Simulation summary

Task: estimate the PBE result for HfWO5 in Pm (-1.5% biaxial strain in the (100) plane).
Answer: V/N 13.8 Å3/atom

Q: What does PBEsol give for Y₃Sc₄AlN₈ in No. 47?
A: The V/N is 12.1 Å3/atom.

Q: What does PET-OMat-S (machine-learned potential) give for Sc4InN5 in R-3m?
A: The V/N is 11.8 Å3/atom.

Q: What does SevenNet-l3i5+D3(BJ) (machine-learned potential) give for Li₂TaNbO₆ in No. 99?
A: The V/N is 12.7 Å3/atom.